Computed values

formula, symmetry, case, measured, functional, remark, E_surf [J/m²]
TiGe, P63/mmc, "(0001) surface, 7.6 Å film", -, r²SCAN, doubtful: it includes the strain energy of another functional's geometry, 1.27
scandium indium gallium oxide (ScInGa₂O₆), "P3̄m1, trigonal", "(101̄0) surface, film thickness 11.5 Å", -, PBEsol, -, 1.03
Cu2InGaO4, P-3m1, "(11-20) surface, 6.4 Å film", -, SevenNet-0 (machine-learned potential), -, 0.57
intermetallic MnCu, "R3̄m, rhombohedral", "(112̄0) surface, film thickness 7.7 Å", -, PBE, not the ground state, 1.55
potassium iodide (KI), "Pm3̄m, cubic", "(110) surface, film thickness 15.4 Å", "KI (Fm-3m): surface energy = 0.139 J/m² ((001) face, extrapolated to 0 K, cleavage or contact angle)", PET-MAD-S 1.6 (machine-learned potential), -, 0.16
Ga2Ge2O7, C2/c, "(001) surface, 4.6 Å film", -, PBE, -, 0.88
intermetallic SrCa₅, "C2/m, monoclinic", "(100) surface, film thickness 13.0 Å", -, PBE, -, 0.44
Fe2CoNi, Cmcm, "(001) surface, 6.1 Å film", -, PET-OMat-S (machine-learned potential), -, 2.10
Ni2GeSi, Pmc21, "(010) surface, 17.3 Å film", -, PET-OMat-S (machine-learned potential), -, 1.78
aluminium antimonide (AlSb), "F4̄3m, cubic", "(110) surface, film thickness 13.1 Å", -, MACE-MPA-0 (machine-learned potential), -, 0.53
monoclinic scandium(III) oxide, -, "(100) surface, film thickness 17.2 Å", -, PBE, doubtful: it includes the strain energy of another functional's geometry, 1.12
NaCl-type scandium monophosphide, -, "(110) surface, film thickness 11.3 Å", -, MACE-MPA-0 (machine-learned potential), -, 1.52